Simulation summary

The (100) surface of Rb2CuTaS4 (Fddd) (5.5 Å film) was studied in r²SCAN, where its EA equals 3.52 eV. Within r²SCAN, Ti35Sn (P6/mmm) is found to have a density of electronic states g(E) within roughly 0.4 eV on either side of the Fermi level of 1.021 states/eV per atom. Within HSE06, tin substituting for niobium (SnNb) in ZrNbMoIr (F-43m) (25% Sn doping) is found to have a density of electronic states g(E) within roughly 0.4 eV on either side of the Fermi level of 0.277 states/eV per atom. A neutral vacant rhodium site (VRh) in FeRh2Al3 (P4/mmm) (24-atom cell, chemical potentials of the pure elements) was studied in r²SCAN, where its formation energy equals 2.50 eV. Within HSE06, Cs2KI3(10-10) surface (P-3m1) (13.6 Å thick layer) is found to have an EA of 2.01 eV. Scandium substituting for niobium (ScNb) in Ta3NbW4 (Pmmm) (1 of 4 replaced) was studied in HSE06, where its density of electronic states g(E) within roughly 0.4 eV on either side of the Fermi level equals 0.679 states/eV per atom. Within SCAN, germanium substituting for gallium (GeGa) (next to 2 P and 2 Sb) in AlInGa2PSb3 (Pm) (1 of 8 replaced) is found to have a calculated largest spacing between adjacent energy levels near the Fermi level of 0.292 eV and a calculated HOMO-LUMO gap of 0.000 eV. Within r²SCAN, the (101) surface of Ag2HgBr4 (I-42m) (16.1 Å film) is found to have a mean nearest-neighbour distance of 2.634 Å, a height difference between the highest and lowest nuclei in the film of 15.18 Å and a smallest interatomic separation of 2.570 Å. GaAl5(11-20) surface (P-6m2) (4.3 Å thick layer) was studied in r²SCAN, where its surface formation energy equals 0.95 J m-2. Within HSE06, NiSbO4 (I41md) is found to have a maximum local spin moment of 1.175 μ_B. Within SOGGA, a neutral tellurium antisite on the tin site (TeSn) (site 2 of 2) in PbSn3Te4 (Cmmm) (32-atom cell, chemical potentials of the pure elements) (remark: doubtful: it includes the strain energy of another functional's geometry) is found to have a formation energy of 1.36 eV. A 2D slab of BSe (Fmm2) (4 monolayers) was studied in rVV10, where its cleavage energy equals 0.36 J m-2.